DFT results

1. Cu2Ba3O6 (I4/mmm): MACE-MPA-0 (machine-learned potential) E_form -1.8 eV atom⁻¹